Q: What does r2SCAN+rVV10 give for SrCa2InO (P4/mmm)?
A: The absorptive part of the interband relative permittivity at 0.5 eV is 5.4, the absorptive part of the interband relative permittivity at 0.75 eV is 2.7, the absorptive part of the interband relative permittivity at 1 eV is 3.0, the absorptive part of the interband relative permittivity at 1.25 eV is 3.9, the absorptive part of the interband relative permittivity at 1.5 eV is 4.0 and the absorptive part of the interband relative permittivity at 2 eV is 7.4.

Task: estimate the r2SCAN shifted to the HSE06 gap result for CsDyMo2O8 (P2/c).
Answer: n at 589 nm along the indicatrix axis 12° from the crystallographic c axis 1.99, refractive index along the b axis at 589 nm 2.02 and n(589 nm) at 15° from the a axis 2.02